{"compound": "In1 P1 S3", "space_group": "C2/m, no. 12", "method": "HSE06+D3(BJ)", "remark": "without LO-TO splitting", "ω_max(Γ) [1/cm]": 460}
{"compound": "ordered Hg₀.₇₅Zn₀.₂₅S₀.₂₅Te₀.₇₅", "space_group": "R3m, no. 160", "system": "+1.2% (112̄0) biaxial strain", "method": "DFT-PBEsol", "remark": "without LO-TO splitting", "ω_max(Γ) [1/cm]": 261}
{"compound": "ordered V₂Ga₀.₅Al₀.₅N", "space_group": "P6̄m2, no. 187", "method": "DFT-PBEsol", "lowest zone-centre optic mode frequency (negative when imaginary) [1/cm]": 105.1, "ab-plane electron-phonon resistivity at room temperature [μΩ cm]": 20.59, "ρ_c (phonon-limited, 300 K) [μΩ cm]": 62.88, "electron-phonon coupling strength λ": 0.484, "mean free path of electrons at room temperature [nm]": 4.455}
{"compound": "Ag2 O5 Se2 Sr3 Y2", "space_group": "I4/mmm, no. 139", "method": "DFT-r2SCAN", "theoretical density [g/cm^3]": 5.600, "mean nearest-neighbour (NN) spacing [angstrom]": 2.466, "lattice parameter a [angstrom]": 4.341, "c-axis length [angstrom]": 28.14, "average Y-site bond length (5 nearest neighbors) [angstrom]": 2.179}
{"compound": "Cs2 Hg1 S4 Sn1", "space_group": "C2, no. 5", "method": "DFT-PBEsol", "formation energy from the elements [eV atom⁻¹]": -0.8}
{"compound": "Be1 Cd1 Ge2 P4", "space_group": "I4̄, no. 82", "method": "DFT-r2SCAN", "m_e* [m_e]": 0.27}
{"compound": "Au2 Nb3", "space_group": "I4/mmm, no. 139", "method": "DFT-HSE06", "lowest zone-centre optic mode frequency (negative when imaginary) [1/cm]": 95.82}
{"compound": "Ta7Ir", "space_group": "Pm-3", "method": "DFT-r2SCAN", "electron-phonon coupling strength λ": 0.687, "mean free path of electrons at room temperature [nm]": 2.541}